First-principles data

Compound, System, Functional, Remark, Result
α-cristobalite SiO2(101) with a single-silanol density of 4.9 nm⁻², "band of the O-H stretch of weakly hydrogen-bonded OH bonded to Si (the higher in wavenumber of 2 such; 3 modes per cell) at the reacting site before the step O-H* + HfBr4 → O-HfBr3* + HBr, cell covering 1.6 square nanometres", PBEsol, -, ⟨d⟩ of the stretching bonds 0.979 angstrom
(2×1) reconstruction of clean Si(001), "band of the symmetric B-H stretch of BH2 bonded to Si and Sn (one mode per cell) at the reacting site after the step BH3(g) → BH2* + H* (at the two atoms of one dimer (bare Si and bare Sn)), cell covering 2.4 square nanometres", r2SCAN+rVV10, the product may have lower forms, ⟨d⟩ of the stretching bonds 1.200 angstrom; longitudinal Cartesian force constant between the bonded atoms 20.8 eV/Å²
β-Si3N4(0001) with NH2 and NH coverages of 6.0 and 6.0 nm⁻², "band of the symmetric N-H stretch of weakly hydrogen-bonded NH2 bonded to Si (3 modes per cell) at the reacting site before the step N-H* + Ru(EtCp)(dmpd) → N-Ru(EtCp)* + Hdmpd (dmpd = 2,4-dimethylpentadienyl), cell covering 1.5 square nanometres", rev-vdW-DF2, -, ⟨d⟩ of the stretching bonds 1.021 angstrom
a-InGaZnO4 surface at a coverage of 6.9 OH/nm², "band of the O-H stretch of OH bonded to Ga and In (one mode per cell) at the reacting site before the step O-H* + WF6 → O-WF5* + HF, cell covering 1.2 square nanometres", r2SCAN+rVV10, "one small patch, and a learned potential made the glass", ⟨d⟩ of the stretching bonds 0.965 angstrom; longitudinal Cartesian force constant between the bonded atoms 48.9 eV/Å²